Simulation summary

Task: estimate the PBEsol result for the band of the bend of OH bonded to Hf and Si (one mode per cell) at the reacting site after the step O-HfCl3* + tBuOH → O-HfCl2(OtBu)* + HCl (earlier: HfCl4 binds at O-H and loses Cl as HCl) on α-cristobalite SiO2(101) with 4.9 single silanols per nm² (1.6 nm² cell) (remark: not checked against measurements; the product may have lower forms).
Answer: infrared intensity (per cell, field normal to the surface) 260 km/mol

Task: estimate the r2SCAN+rVV10 result for the etch step (*N)2(*NH)Si(SH) + HF(g) + H2O(g) → (*N)2SiF(SH) + *NH2 + H2O(g) (HF breaking the Si-N back bond (to *NH), with H2O as the proton's relay) on (0001) surface of β-Si$_3$N$_4$ terminated by NH$_2$ (6.0 nm⁻²) and NH (6.0 nm⁻²) (1.50 nm² supercell) (remark: the path runs on past a lower adduct).
Answer: highest occupied level of the slab (after the step, with any gaseous product gone, relative to vacuum) -4.82 eV, lowest unoccupied level of the slab (after the step, with any gaseous product gone, relative to vacuum) -0.88 eV and change in the cell's outward dipole (after the step, with any gaseous product gone, from the surface before the step) -0.23 e Å